DFT results

HSE06 predicts that AgCu2PSe4 (No. 121) has a calculated minimum direct band gap of 1.25 eV and a calculated SOC-corrected band gap of 1.21 eV.

r2SCAN with the RPA's correction predicts that a neutral Pd vacancy defect in CsCl-type CaPd has a formation energy of a neutral Pd vacancy including the random phase approximation correction of 1.25 eV.

r2SCAN predicts that Sr4Zn2Ta2O11 (No. 8) has a mass density of 6.60 g/cm^3, an energy above the convex hull of competing phases of 65 meV/atom and a cohesive energy Ec of 5.88 eV/atom.

r2SCAN gives Bi6IrO12 (No. 148) a magnetization M of 0.0 Bohr magnetons per atom.

r2SCAN gives the (121) facet of Pd5Au4Sn (No. 83) a surface energy per unit area of 1.2 J/m2.

r2SCAN predicts that Ba4Sc3TcO12 (No. 229) has a mass density of 5.77 g/cm^3, an energy above the convex hull of competing phases of -43 meV/atom and a cohesive energy Ec of 6.12 eV/atom.

r2SCAN+rVV10 predicts that Li2CaHf2N4 (No. 166) has a magnetization M of 0.0 Bohr magnetons per atom.

r2SCAN+rVV10 predicts that CdBeSeS (No. 9) has a mass density of 4.75 g/cm^3, an energy above the convex hull of competing phases of 88 meV/atom and a cohesive energy Ec of 3.64 eV/atom.